Computed values

crystal & space group & case & theory & remark & result \\
\hline
interstitial Al in phosphosilicate glass, one P to every eight Si & - & charge +2, Fermi level at mid-gap, mean over cells' lowest sites & HSE06 on r²SCAN geometries & not checked against measurements; the glass is a bond-switching model; charge or spin leaves the guest in some cells & solution energy (against a free Al atom) -2.83 eV \\
isolated neutral Co–Os atom pair & - & lowest electronic state found, relative to the separate atoms & scalar-relativistic LDA & not checked against measurements; lacks spin-orbit coupling, which matters here & interaction energy (1 Å apart) 131.5 eV; interaction energy (1.1 Å apart) 75.48 eV; interaction energy (1.2 Å apart) 42.07 eV; interaction energy (1.3 Å apart) 22.30 eV; interaction energy (1.4 Å apart) 10.74 eV; interaction energy (1.5 Å apart) 4.046 eV \\
monoclinic zirconia & P2₁/c & O-site F, threefold O site, charge +1, no free-carrier scattering, 1e20 defects/cm³ & HSE06 (partly with r²SCAN force constants) + T-matrix and Boltzmann transport & the same calculation in r2SCAN missed its lab check on dopants that give free carriers; the defect's scattering is probably a little low; the host's anharmonic force constants fit less well than usual & mean phonon-defect scattering rate from the force-constant change alone (1.5 THz) 0.15 ns⁻¹; mean phonon-defect scattering rate from the force-constant change alone (2 THz) 0.49 ns⁻¹; mean phonon-defect scattering rate from the force-constant change alone (3 THz) 3.3 ns⁻¹; mean phonon-defect scattering rate from the force-constant change alone (4 THz) 15 ns⁻¹; mean phonon-defect scattering rate from the force-constant change alone (6 THz) 43 ns⁻¹; mean phonon-defect scattering rate from the force-constant change alone (8 THz) 46 ns⁻¹ \\
Ir(CO)₃(a) → Ir(CO)₂(a) + CO(a) on the iridium (111) surface & - & - & r²SCAN+rVV10//rev-vdW-DF2 & this method puts whole depositions too far uphill & reaction energy (each species adsorbed separately) -0.33 eV \\
the gas-phase reaction Ge(NMe2)2 → Ge(NMe2) + NMe2 & - & - & CCSD(T)//PBE0-D3(BJ) & not checked against measurements & bond dissociation enthalpy at 298 K 287.0 kJ/mol \\
gaseous Zr(NH2)4 & - & name: tetraamidozirconium & ωB97X-D3(BJ) & - & zero-point energy 2.648 eV \\
bare W(110) & - & methanesulfonic acid adsorbed, 1.13 nm² cell, gas at 10 Pa & transition-state theory on r²SCAN+rVV10 & a lower, reacted state exists & log10 of the equilibrium fractional coverage by the intact molecule, ignoring reactions (250 °C) -1.5 \\
Zr₉Pt₁₁ intermetallic & I4/m & r2SCAN structure & HSE06 + Boltzmann transport with a constant mean free path & the same calculation in r2SCAN missed its lab check; the mean Hall coefficient's sign depends on the scattering that is assumed & apparent carrier density from the size of the mean Hall coefficient at 295 K 2.09 ×10²² cm⁻³; Hall mobility at 295 K per nm of mean free path 1.12 cm²/(V s) \\
Si dangling bond back-bonded to three C atoms near the interface of SiO₂ on the polar faces of 4H-SiC (model 3) & - & 0.6 Å into the 4H-SiC from interface 1, the Si face, (0001), of 4H-SiC against SiO2, total charge 0, reaction: Si• + H2 → Si-H + H & DFT-r2SCAN & one path at one site in one model; the released atom ends up bonded, not free; the reactants have a lower arrangement; the same calculation in HSE06 missed its lab check & energy of the initial state relative to the neutral dangling bond alone and H2 in the gas 0.21 eV \\
non-crystalline Al₂O₃ carrying 7.2 OH per nm² of surface & - & intact adsorbed RuO4, coverage 0.90 per nm² & r²SCAN on r²SCAN+rVV10 geometries & one small patch, and a learned potential made the glass; the surface is metastable, as it has a lower form & shift of the vacuum level by the adsorbate (relative to the adsorbate-free surface) 0.02 eV \\
Rh(111)/double-layer graphene coincidence interface containing Cl & - & most stable interstitial site, one solute atom per 0.81 nm², matched at 13:16 surface cells, rotated by 13.9°, graphene strained by -1.6% and -1.6% & r²SCAN+rVV10 & not checked against measurements; an idealized interface, with no sites tried inside the graphene & segregation energy from a substitutional site in bulk Rh (negative if bound) -2.95 eV \\
α-cristobalite SiO₂(101) slab with single (Q3) silanols at a coverage of 4.9 nm⁻² & - & Mo atom (in Cl3HMoS; bonded to 3 Cl and S, and to O of the surface) of the adsorbed product of the step O-MoCl4* + H2S → O-MoCl3(SH)* + HCl (earlier: MoCl5 binds at O-H and loses Cl as HCl), coverage 0.61 per nm² & r²SCAN+rVV10 & the product may have lower forms & shortest bond length Mo-Cl 2.26 Å; longest bond length Mo-Cl 2.39 Å; bond length Mo-S 2.28 Å; bond length Mo-O (to the surface) 1.81 Å; height above the adsorbate-free surface's top heavy atom 1.4 Å \\
low-density amorphous InGaZnO₄ (5.53 g/cm³) & - & O atom (bonded to 1 Ga and 2 Zn; 2.84 Å from the defect) at interstitial H (charge -1; as H on metal; nearest metals Ga at 1.6 Å, Zn at 1.7 Å, Ga at 3.1 Å, Ga at 3.1 Å and Ga at 3.1 Å) & HSE06 on r²SCAN geometries & such values missed their lab check; a learned potential made the glass; usually not the lowest form at this charge & quadrupole coupling C_Q of ¹⁷O 4.90 MHz \\
C2H2 adsorbed on Ni(111) & - & - & detailed balance with unit sticking on RPBE//rev-vdW-DF2 & the same calculation in rev-vdW-DF2 missed its lab check on binding energies & log10 of the desorption rate constant in s⁻¹ (200 °C) -3.9; log10 of the desorption rate constant in s⁻¹ (300 °C) -0.3; log10 of the desorption rate constant in s⁻¹ (400 °C) 2.2 \\
AlMe3 adsorbed on bare Si(100), with buckled dimers (p(2×2)) & - & coverage 0.85 per nm², reacted: split into AlC2H6 (on Si) and CH3 (on Si), 1 Al-C bond opened & r²SCAN+rVV10 & this method missed its lab check; counts from the monomer, though the vapour can be largely dimers & reactive adsorption energy from the gas (negative if exothermic) -2.84 eV \\
OH⁻ attack on a Sc(OH)F(H₂O)-OSc(OH)₂(H₂O) cluster representing Sc₂O₃ with Sc–O bond rupture in aqueous medium & - & 3 further explicit waters, etchant at 1 mol/L, hydrolysis & ωB97M-V/SMD//B3LYP-D4 & this method missed its lab check; includes the metal's uptake of water; the metal may hold too few waters; forms with a further bridge, which can be much lower, were left out & electronic energy of the reactant complex relative to the separated reactants -193.1 kJ/mol; electronic energy of the transition state relative to the separated reactants (Sc-O breaks) -151.5 kJ/mol; electronic energy of the product complex relative to the separated reactants -152.2 kJ/mol \\
reaction Al(C2H5)3Cl* + TiCpCl2* → Ti(C2H5)CpCl2* + Al(C2H5)2Cl* on Al-terminated γ-TiAl(110) & - & - & rev-vdW-DF2 & this method puts whole depositions too far uphill & reaction energy (each species adsorbed separately) 0.14 eV \\
gas-phase dissociation SeMe(SMe) → Se(SMe) + CH3 & - & - & ωB97M-V//ωB97X-D3(BJ) & not checked against measurements & bond dissociation energy at 0 K 2.30 eV \\
the reaction CH3N(C)CH* → CH3NC* + CH* on Ru(0001) & - & - & harmonic transition-state theory on RPBE//rev-vdW-DF2 & - & log10 of the forward rate constant in s⁻¹ (200 °C) 9.2; log10 of the forward rate constant in s⁻¹ (300 °C) 9.9; log10 of the forward rate constant in s⁻¹ (400 °C) 10.4; log10 of the backward rate constant in s⁻¹ (300 °C, per site at unit coverages) 1.3 \\
amorphous HfO₂ bearing 6.7 fluorine atoms per square nanometer & - & Mo atom (in ClMoO2; bonded to 2 O and Cl, and to O of the surface) of reacted MoO2Cl2 (split into ClMoO2 (on Hf and O) and Cl (on Hf)), coverage 0.84 per nm² & r²SCAN ΔSCF on r²SCAN+rVV10 geometries & its lab check passed, but had no case like this; one small patch, and a learned potential made the glass; the surface is metastable, as it has a lower form; its calibration, in a metal, may not carry over; other products may be lower; less sure, as electrons probably drifted into a level that the hole pulls down; functionals disagree widely; less sure for a transition metal in a compound & core-level Mo 3d5/2 binding energy (from the vacuum level of the adsorbate-free surface, calibrated to one measured line) 238.49 eV \\
gas-phase reaction Hf(NMe2)3(NiPr2) → HfH(NMe2)3 + iPrN=CMe2 & - & - & ωB97M(2)//PBE0-D3(BJ) & not checked against measurements; the saddle lies below the separated products & activation enthalpy at 298 K (one step) 153.1 kJ/mol \\
gas-phase dissociative electron attachment e⁻ + SiPhF3 → SiPhF2⁻ + F & - & - & r²SCAN-D4//ωB97X-D3(BJ) & not checked against measurements & thermochemical threshold energy at 0 K 5.18 eV \\
gas-phase reaction ZrCl(OH)3 → ZrCl(OH)2 + OH & - & - & PBE0-D3(BJ) & - & Zr-O distance to the leaving ligand in the reactant 1.913 Å; total Wiberg-Mayer bond order to the leaving ligand 1.03; relaxed force constant of the bond that breaks 323 N/m; Bader charge on the leaving ligand in the reactant -0.65 e; electronic dissociation energy to unrelaxed fragments 547 kJ/mol \\
Cl atom elimination from RhCl₂(OH) upon gas-phase electron capture to leave the RhCl(OH)⁻ anion & - & - & CCSD(T)//ωB97X-D3(BJ) & not checked against measurements; some of this molecule's thresholds have a large triples correction; a ground state's spin is unsure & thermochemical threshold energy at 0 K -0.31 eV \\
gaseous WCl5(OMe2) & - & name: pentachloro(dimethyl ether)tungsten & B2GP-PLYP-D3(BJ)//ωB97X-D3(BJ) & not checked against measurements & vertical ionization energy 7.90 eV; adiabatic ionization energy 7.79 eV; vertical electron affinity 2.79 eV; adiabatic electron affinity 3.04 eV; anion vertical detachment energy 3.22 eV \\
MoCl₄ + SiH₄ → Mo(SiH₃)Cl₃ + HCl (silylation, gas phase) & - & - & transition-state theory with Eckart tunneling on CCSD(T)//ωB97X-D3(BJ) & not checked against measurements; its basis overbinds saddles with such heavy atoms, so the barrier is probably too low & log10 of the rate constant in cm³ molecule⁻¹ s⁻¹ (100 °C, high-pressure limit) -31.3; log10 of the rate constant in cm³ molecule⁻¹ s⁻¹ (200 °C, high-pressure limit) -27.3; log10 of the rate constant in cm³ molecule⁻¹ s⁻¹ (300 °C, high-pressure limit) -24.6; log10 of the rate constant in cm³ molecule⁻¹ s⁻¹ (400 °C, high-pressure limit) -22.7 \\
Mo₃Si (trimolybdenum silicide) & Pm3̄n & substrate-free layer, 0.67 nm thick, parallel to the (100) plane, 5 atomic layers, both faces Mo/Si-terminated, 300 K, current along the more conductive in-plane <100> axis & PBEsol on rescaled r²SCAN geometries & not checked against measurements & ballistic conductance per width (Fermi level shifted by -0.2 eV) 7.17 G₀/nm; ballistic conductance per width (Fermi level shifted by -0.1 eV) 9.64 G₀/nm; ballistic conductance per width (Fermi level shifted by +0.1 eV) 8.07 G₀/nm; ballistic conductance per width (Fermi level shifted by +0.2 eV) 8.31 G₀/nm \\
reaction NiCp(NO)(g) + 2 SiH4(g) → NiSi2(s) + CpH(g) + 7/2 H2(g) + NO(g) & - & - & ωB97M-V with measured sublimation enthalpies and rev-vdW-DF2's formation energy of the solid & this method missed its lab check & reaction enthalpy at 298 K -1.92 eV \\
a-SiOCN containing 11 at.% H (Si₄₀O₄₀N₁₈C₁₀H₁₄ cell) & - & reaction Si-N + NH3 → Si-NH2 + H-N of one molecule with one Si-N bond, at one 1.75 Å bond picked for a low transition state and for a low product, with the attacked Si bonded to 2 O and 2 N, and the leaving N to 3 Si at angles of 125° and 126° to the bond, with the molecule beside it, before it reacts & r²SCAN+rVV10 & the glass is a bond-switching model & Bader charge of the attacked Si 3.18 e; Bader charge of the leaving N -2.29 e; Bader charge of the molecule's N -1.21 e; Bader charge of the transferred H 0.41 e \\
TiN (titanium nitride) & Fm3̄m & Oᵢ diffusion, under 1 bar of O2, as if the solution stayed dilute and no compound formed & r²SCAN + harmonic transition-state theory & not checked against measurements & log10 of the permeability in atoms/(m s) (100 °C) -26.7; log10 of the permeability in atoms/(m s) (400 °C) -6.8; log10 of the permeability in atoms/(m s) (800 °C) 2.5 \\
the aqueous cleavage of the Si-N bond of Si(SiH3)(NH2)2-NHSiH3 (a cluster model of silicon-rich nitride) by water (helped by H3PO4) & - & 3 further explicit waters, etchant at 1 mol/L, an alternative to the lowest path found, associative path & ωB97M-V/SMD//B3LYP-D4 & this method missed its lab check; ωB97M-V's Si-N barriers are far below those from measured etch rates & Gibbs energy barrier at 25 °C (largest rise from the reactants or any minimum reached first) 66.0 kJ/mol \\
bromellite (beryllium oxide) & - & Be-site Zn, charge -2, no free-carrier scattering, 1e20 defects/cm³, averaged over directions & PBEsol (partly with r²SCAN force constants) + T-matrix and Boltzmann transport & the same calculation in r2SCAN missed its lab check on dopants that give free carriers; the defect's scattering is probably a little low & lattice thermal conductivity at 300 K (with only the defect's force-constant change) 126 W/(m K) \\